Simulation summary

Task: estimate the HSE06 result for Sc2Mn2PbSi (Imma).
Answer: average DOS within approximately ±0.4 eV of the Fermi level 0.321 states/eV per atom, spin polarization ratio near the Fermi energy -42.67 %, largest local spin magnetic moment μ_spin 4.229 μB and energy of mixing ΔE_mix (reference states: ScMnPb and ScMnSi, both in space group P4/nmm) 53.66 meV per atom

Q: What does PET-OMAD-S (machine-learned potential) give for intermetallic MgZrPtPd (F-43m, no. 216)?
A: The volume per atom is 16.9 Å³ per atom.

Q: What does OFR2 give for a Ba-on-Sr substitution (BaSr) (12-fold site) in strontium indium oxide (Sr9In3O2) (P-3m1, no. 164) (1 in 18) (remark: doubtful: it includes the strain energy of another functional's geometry)?
A: The substitution energy E_sub is 0.07 eV.

Task: estimate the HISS+SOC result for TaAu4 (I4/m).
Answer: calculated energy gap 0.00 eV